First-principles data

compound	symmetry	theory	surface energy [J/m2]
Fe5Co6Al(101) surface	Immm	DFT-r2SCAN	2.89